Computed values

Compound	Case	Functional	Remark	Result
gaseous Ta(NEtMe)2⁺	triplet, rearranged, cation of: bis(ethylmethylamido)tantalum	ωB97X-D3(BJ)	a ground state's spin is unsure	shortest d(Ta–N) 1.931 Å
gaseous Ta(NH2)3⁻	doublet, anion of: triamidotantalum	ωB97X-D3(BJ)	more diffuse functions might bind the anion more; the ion is at best metastable	shortest central atom–ligand distance d(Ta–N) 2.017 Å; longest center-to-ligand Ta–N distance 2.025 Å; smallest angle subtended at tantalum by two bonded nitrogen atoms 118 °; maximum bond angle θ(N-Ta-N) 121 °